First-principles data

GGA-PBEsol predicts that BaCa3Pd (space group P6_3/mmc, #194) has a formation energy per atom of -0.27 eV atom⁻¹.

LDA gives TaRh2Al (space group I4/mmm, #139) (remark: doubtful: it includes the strain energy of another functional's geometry) a formation energy per atom of -0.75 eV atom⁻¹.

r²SCAN predicts that Ba3SrNb2O9 (space group P-3m1, #164) has a formation energy per atom of -3.23 eV atom⁻¹.

PET-OMat-S (machine-learned potential) gives Mo2As3 (space group C2/m) a formation energy per atom of -0.27 eV atom⁻¹.

PET-OMat-S (machine-learned potential) predicts that Sr2Pd4P3 (space group I-4m2) has a formation energy per atom of -0.88 eV atom⁻¹.

GGA-PBEsol gives ordered Nb3Al0.5Ga0.5C (space group Amm2, #38) a formation energy per atom of -0.53 eV atom⁻¹.

GGA-PBEsol gives CaInAs (space group P4/nmm, #129) a formation energy per atom of -0.72 eV atom⁻¹.

r2SCAN+rVV10 predicts that LaY5Sb6 (space group C2/m, #12) (remark: doubtful: it includes the strain energy of another functional's geometry) has a formation energy per atom of -1.43 eV atom⁻¹.

WC gives Ca4MgNbO6 (space group C2/m) (remark: doubtful: it includes the strain energy of another functional's geometry) a formation energy per atom of -2.72 eV atom⁻¹.

r2SCAN+D4 gives HgZn5Se2Te4 (space group P3, #143) (remark: doubtful: it includes the strain energy of another functional's geometry) a formation energy per atom of -0.54 eV atom⁻¹.

TM gives Mg4La4BiSb3O2 (space group Amm2, #38) (remark: doubtful: it includes the strain energy of another functional's geometry) a formation energy per atom of -1.41 eV atom⁻¹.

GGA-PBEsol gives Sn2TiO4 (space group P4_2/mbc, #135) a formation energy per atom of -2.10 eV atom⁻¹.